LaYZn2In2 (P-3m1) by PET-OMAD-S (machine-learned potential) -> shear modulus (Hill average) 37.18 GPa, Young's modulus (Hill average) 93.02 GPa, elastic constant C11 128.5 GPa, elastic constant C12 42.19 GPa, elastic constant C13 38.01 GPa, elastic constant C33 81.42 GPa
PbGaAlS4 (P4/nbm) by DFT-PBEsol -> volume 22.7 Å³ per atom
ordered InP0.8Sb0.2 (Imm2, No. 44), -2.4% (100) biaxial strain by DFT-r2SCAN -> lowest optical phonon at the zone centre (negative if imaginary) 41.48 cm⁻¹
ordered Cs0.5Na0.5SnCl3 (R3, No. 146) by DFT-r2SCAN -> calculated smallest direct gap 3.529 eV
Cd2GaBiO6 (R3, No. 146) by MS1 (remark: doubtful: it includes the strain energy of another functional's geometry) -> formation energy -1.16 eV per atom
Mg3TaN3 (Cmcm, No. 63), -1% (100) biaxial strain by MACE-MPA-0 (machine-learned potential) -> volume 13.0 Å³ per atom
CoPtBr6 (R-3, No. 148) by DFT-PBEsol -> volume 23.6 Å³ per atom
Mo2AlRh (Cmmm, No. 65), lattice parameters set to Mo2IrRh values by DFT-HSE06 -> density of states within about 0.2 eV of the Fermi level 0.576 states/eV per atom, mean Fermi velocity 4.473 10⁵ m/s